Simulation summary

- tetragonal MgN₂Sc₂Y₄Zn (I4/mmm): r²SCAN density of states within about 0.4 eV of the Fermi energy 0.586 states/eV per atom, Γ-point frequency of the computational cell's topmost phonon branch 496.0 cm⁻¹
- monoclinic As₃Hf₂Mg₂P (Pm): HSE density of states within about 0.4 eV of the Fermi energy 0.111 states/eV per atom, excess enthalpy over a mechanical mixture of R3̄m MgHfAs₂ and R3̄m MgHfP₂ 3.883 meV atom⁻¹
- monoclinic Ba₃CdRh₆Zn₂ (C2/m): HSE density of states within about 0.4 eV of the Fermi energy 0.355 states/eV per atom, excess enthalpy over a mechanical mixture of R3̄m BaRh₂Zn and R3̄m BaRh₂Cd 7.375 meV atom⁻¹
- orthorhombic Ga₃HfRh₆Zr₂ (Immm), under 2.5 GPa pressure: HSE density of states within about 0.4 eV of the Fermi energy 0.224 states/eV per atom
- monoclinic HfHgLaSb₃ (P2₁/m): r2SCAN+D3(BJ) density of states within about 0.4 eV of the Fermi energy 0.339 states/eV per atom
- tetragonal Ru₃TaZn₂ (P4/mmm): GGA-PBEsol density of states within about 0.4 eV of the Fermi energy 0.750 states/eV per atom, Γ-point frequency of the computational cell's topmost phonon branch 251.8 cm⁻¹
- ScZn2 (P-62m): DFT-LDA density of states within about 0.4 eV of the Fermi energy 0.566 states/eV per atom
- trigonal HfN₆Nb₂Ti₃ (P312): DFT-LDA density of states within about 0.4 eV of the Fermi energy 0.530 states/eV per atom
- 4H(a)-Se₂Ta, biaxial ε∥ = -2%, (0001) plane: HISS+SOC density of states within about 0.4 eV of the Fermi energy 0.438 states/eV per atom
- tetragonal AgAuHf₈Rh₂ (I4/mmm), (110) biaxial strain, ε∥ = -3%, ε⊥ = 0: r2SCAN-L density of states within about 0.4 eV of the Fermi energy 0.566 states/eV per atom, E_strained − E_unstrained 39.33 meV atom⁻¹, average of the two in-plane principal stresses (tension taken as positive) -10.82 GPa
- triclinic As₂P₉Sb (P1): rVV10 density of states within about 0.4 eV of the Fermi energy 0.212 states/eV per atom, Γ-point frequency of the computational cell's topmost phonon branch 411.7 cm⁻¹, excess enthalpy over a mechanical mixture of Pm AsP₃ and Pm SbP₃ 4.586 meV atom⁻¹
- orthorhombic B₄Ca₂NOZn₄ (Cmmm), fixed Ca₂Co₄B₄ON cell: DFT-LDA density of states within about 0.4 eV of the Fermi energy 0.223 states/eV per atom